Simulation summary

We ran r²SCAN+rVV10 on RbNaPb2S3 (Cc) and found that its volumetric mass density is 4.85 g/cm³ and its cohesion energy is 3.40 eV atom⁻¹.

We ran r2SCAN meta-GGA on tetragonal WMo2Si6 (I4/mmm) and found that its volumetric mass density is 7.51 g/cm³, its energy relative to competing phases is 0 meV/atom, its cohesion energy is 5.67 eV atom⁻¹ and its N(EF) is 0.07 per eV per atom.

When Cr2Pt5Al (Cmmm) is calculated with GGA-PBE, the volumetric mass density is 15.36 g/cm³, the energy relative to competing phases is 57 meV/atom, the cohesion energy is 5.38 eV atom⁻¹ and the N(EF) is 0.80 per eV per atom.

When Cu3MoO6 (P1) is calculated with r2SCAN meta-GGA, the volumetric mass density is 5.84 g/cm³, the energy relative to competing phases is 96 meV/atom and the cohesion energy is 4.63 eV atom⁻¹.

When TbVO3 (Pnma) is calculated with HSE06 hybrid DFT, the volumetric mass density is 7.60 g/cm³.

When FeH2F5 (C2/c) is calculated with r2SCAN meta-GGA, the volumetric mass density is 2.73 g/cm³, the energy relative to competing phases is 31 meV/atom and the cohesion energy is 3.82 eV atom⁻¹.

We ran r²SCAN+rVV10 on tetragonal Na2CdSe2 (P-4m2) and found that its volumetric mass density is 3.98 g/cm³ and its cohesion energy is 2.73 eV atom⁻¹.

We ran r2SCAN meta-GGA on hexagonal Sc3Rh2PtSn3 (P-62m) and found that its volumetric mass density is 8.66 g/cm³, its cohesion energy is 5.21 eV atom⁻¹ and its N(EF) is 0.319 per eV per atom.

When Fe2GeN3 (Cmc21) is calculated with r2SCAN meta-GGA, the volumetric mass density is 5.53 g/cm³, the energy relative to competing phases is 45 meV/atom, the cohesion energy is 4.70 eV atom⁻¹ and the N(EF) is 0.28 per eV per atom.

We ran r2SCAN meta-GGA on Lu3Re5Si (C2/m) and found that its volumetric mass density is 15.60 g/cm³, its energy relative to competing phases is 23 meV/atom, its cohesion energy is 6.57 eV atom⁻¹ and its N(EF) is 0.67 per eV per atom.

We ran GGA-PBE on cubic BaF2 (Fm-3m) and found that its volumetric mass density is 4.78 g/cm³, its energy relative to competing phases is -1329 meV/atom and its cohesion energy is 5.29 eV atom⁻¹. When it is measured, the density is 4.88 g/cm³ (single crystal) and the cohesive energy is 1533 kJ/mol, or 5.296 eV per atom (atomization energy of the solid, per formula unit).

We ran r2SCAN meta-GGA on Rb2AgIrF6 (Fm-3m) and found that its volumetric mass density is 5.81 g/cm³ and its cohesion energy is 3.82 eV atom⁻¹.

We ran GGA-PBE on rhombohedral MgVWB6 (R3m) and found that its volumetric mass density is 6.99 g/cm³, its energy relative to competing phases is -9 meV/atom, its cohesion energy is 6.29 eV atom⁻¹ and its N(EF) is 0.33 per eV per atom.

When tetragonal NaAlTe2 (I4/mcm) is calculated with r²SCAN+rVV10, the volumetric mass density is 4.41 g/cm³, the energy relative to competing phases is -4 meV/atom and the cohesion energy is 3.27 eV atom⁻¹.

When monoclinic NbBeBO (Cm) is calculated with GGA-PBE, the volumetric mass density is 5.14 g/cm³, the energy relative to competing phases is 486 meV/atom, the cohesion energy is 6.30 eV atom⁻¹ and the N(EF) is 0.20 per eV per atom.

We ran r²SCAN+D4 on O (R-3) and found that its volumetric mass density is 2.15 g/cm³ and its energy relative to competing phases is 623 meV/atom. Experimentally, O2 (solid, Pm-3n) has a density of 1.359 g/cm³ (54.36 K, solid at melting point).

We ran GGA-PBE on rhombohedral CaLa3Mn3I (R-3m) and found that its volumetric mass density is 5.76 g/cm³, its energy relative to competing phases is 472 meV/atom, its cohesion energy is 3.30 eV atom⁻¹ and its N(EF) is 1.28 per eV per atom.

When trirutile ZnTa2O6 is calculated with r2SCAN meta-GGA, the volumetric mass density is 8.42 g/cm³, the energy relative to competing phases is 7 meV/atom and the cohesion energy is 6.61 eV atom⁻¹.

When RbTlSe2 (I-4m2) is calculated with r²SCAN+rVV10, the volumetric mass density is 5.90 g/cm³, the energy relative to competing phases is 38 meV/atom and the cohesion energy is 2.92 eV atom⁻¹.

We ran r2SCAN meta-GGA on tetragonal TiSi2O6 (I-42d) and found that its volumetric mass density is 2.08 g/cm³, its energy relative to competing phases is 74 meV/atom and its cohesion energy is 6.50 eV atom⁻¹.

We ran r2SCAN meta-GGA on monoclinic ReF4 (C2/m) and found that its volumetric mass density is 5.41 g/cm³ and its cohesion energy is 4.37 eV atom⁻¹. Experiment gives ReF4 (tetragonal) a density of 7.49 g/cm³ (298 K).

We ran r2SCAN meta-GGA on hexagonal Na3P (P63/mmc) and found that its volumetric mass density is 1.80 g/cm³, its energy relative to competing phases is -174 meV/atom and its cohesion energy is 2.12 eV atom⁻¹. In the lab, it shows a density of 1.74 g/cm³ (Na3As type, 298 K).

We ran r2SCAN meta-GGA on hexagonal SrAg5 (P6/mmm) and found that its volumetric mass density is 8.02 g/cm³, its energy relative to competing phases is -34 meV/atom, its cohesion energy is 2.87 eV atom⁻¹ and its N(EF) is 0.38 per eV per atom. Experiment gives it a density of 8.16 g/cm³ (hexagonal).

We ran r²SCAN+rVV10 on triclinic Cu2(OH)Cl3 (P-1) and found that its volumetric mass density is 3.58 g/cm³, its energy relative to competing phases is 13 meV/atom and its cohesion energy is 3.34 eV atom⁻¹.

We ran r2SCAN meta-GGA on CsBiO2 (C2/c) and found that its volumetric mass density is 6.31 g/cm³ and its cohesion energy is 3.62 eV atom⁻¹.

We ran r2SCAN meta-GGA on tetragonal LuNbOs2 (P4/mmm) and found that its volumetric mass density is 15.67 g/cm³, its energy relative to competing phases is -20 meV/atom, its cohesion energy is 7.14 eV atom⁻¹ and its N(EF) is 0.18 per eV per atom.

We ran GGA-PBE on orthorhombic BeB4 (Pnma) and found that its volumetric mass density is 2.09 g/cm³, its energy relative to competing phases is 102 meV/atom, its cohesion energy is 5.65 eV atom⁻¹ and its N(EF) is 0.04 per eV per atom. Measurements on BeB4 (tetragonal) find a density of 2.57 g/cm³ (300 K, pycnometric).

We ran r2SCAN meta-GGA on Cs2LiInF6 (P63mc) and found that its volumetric mass density is 4.90 g/cm³, its energy relative to competing phases is 15 meV/atom and its cohesion energy is 4.07 eV atom⁻¹.

When hexagonal ScCuGe (P63mc) is calculated with r2SCAN meta-GGA, the volumetric mass density is 6.15 g/cm³, the energy relative to competing phases is -66 meV/atom, the cohesion energy is 4.64 eV atom⁻¹ and the N(EF) is 0.12 per eV per atom.

We ran r²SCAN+rVV10 on tetragonal K3BeH5 (I4/mcm) and found that its volumetric mass density is 1.57 g/cm³, its energy relative to competing phases is 5 meV/atom and its cohesion energy is 2.41 eV atom⁻¹.

When rhombohedral C3N (R-3m) is calculated with r2SCAN meta-GGA, the volumetric mass density is 2.39 g/cm³, the energy relative to competing phases is 241 meV/atom, the cohesion energy is 6.67 eV atom⁻¹ and the N(EF) is 0.028 per eV per atom.

When cubic NaCaBi (F-43m) is calculated with r²SCAN+rVV10, the volumetric mass density is 4.37 g/cm³, the energy relative to competing phases is 27 meV/atom and the cohesion energy is 2.78 eV atom⁻¹.